DFT results

compound, system, functional, remark, result
"α-quartz SiO2(0001) with 9.7 geminal silanols per nm², then modified (OH replaced by Cl: 9.7 per nm²)", "recoil ejection of SiCl3 from the surface, kick along the outward normal to the group SiCl3 as a whole, which has 1 Si-O bond to the surface and whose Si lies 1.94 Å below the highest atom, 1.44 nm² cell at 0 K, one trajectory after a recoil of 15.58 eV", r2SCAN molecular dynamics, -, change in potential energy ΔU at t = 12.5 fs 1.27 eV; change in potential energy ΔU at t = 24.04 fs 2.81 eV; change in potential energy ΔU at t = 36.37 fs 4.91 eV; change in potential energy ΔU at t = 52.99 fs 6.55 eV; change in potential energy ΔU at t = 72.79 fs 8.28 eV; change in potential energy ΔU at t = 111.79 fs 10.66 eV
"(100) surface of silicon, initially bare with p(2×2) buckled dimers, after addition of 10.2 chlorine atoms per square nanometer", "one impact of a neutral 5 eV H atom, incident along the normal, aimed at a point 0.1 Å from the highest Si atom, on a line that passes 1.85 Å from Cl 1.0 Å above the top and 0.10 Å from Si at the top, slab at 0 K, depths below the host's highest atom, negative above it", r2SCAN molecular dynamics, "one trajectory, not a mean", change in potential energy ΔU at t = 13.1 fs 0.59 eV; change in potential energy ΔU at t = 15.3 fs 0.22 eV; change in potential energy ΔU at t = 17.5 fs 0.18 eV; change in potential energy ΔU at t = 58.5 fs 0.37 eV
hydroxylated monoclinic HfO2(-111) (2.3 terminal and 2.3 bridging OH per nm²) with OH replaced by F at 4.6 per nm², "recoil ejection of Hf from the surface, kick along the outward normal to the Hf atom, which has 5 Hf-O and 2 Hf-F bonds to the surface and lies 1.19 Å below the highest atom, 1.31 nm² cell at 0 K, one trajectory after a recoil of 22.85 eV", r2SCAN molecular dynamics, -, change in potential energy ΔU at t = 134.2 fs 13.13 eV; change in potential energy ΔU at t = 172.46 fs 15.09 eV; change in potential energy ΔU at t = 203.73 fs 15.26 eV; change in potential energy ΔU at t = 240.24 fs 16.55 eV
Si0.5Ge0.5(100)-2×1:H (one per dimer atom) + O (1.6 per nm²), "recoil ejection of SiO2 from the surface, kick along the outward normal to the group SiO2 as a whole with ligands that it shared with its neighbours, which has 1 Si-Si, 1 Si-Ge and 2 O-Si bonds to the surface and whose Si lies 2.70 Å below the highest atom, 1.22 nm² cell at 0 K, one trajectory after a recoil of 13.35 eV", r2SCAN molecular dynamics, -, change in potential energy ΔU at t = 8.24 fs 2.03 eV; change in potential energy ΔU at t = 17.07 fs 4.26 eV; change in potential energy ΔU at t = 28.91 fs 6.09 eV; change in potential energy ΔU at t = 42.41 fs 7.15 eV; change in potential energy ΔU at t = 58.91 fs 7.57 eV; change in potential energy ΔU at t = 78.41 fs 8.90 eV
"initially bare Mo(110), then modified (added H: 10.7 per nm²)", "recoil ejection of MoH from the surface, kick along the outward normal to the group MoH as a whole with ligands that it shared with its neighbours, which has 10 Mo-Mo, 2 Mo-H and 2 H-Mo bonds to the surface and whose Mo lies 1.06 Å below the highest atom, 0.84 nm² cell at 0 K, one trajectory after a recoil of 8.915 eV", r2SCAN molecular dynamics, -, change in potential energy ΔU at t = 132.98 fs 7.52 eV; change in potential energy ΔU at t = 170.59 fs 7.75 eV; change in potential energy ΔU at t = 207.7 fs 7.84 eV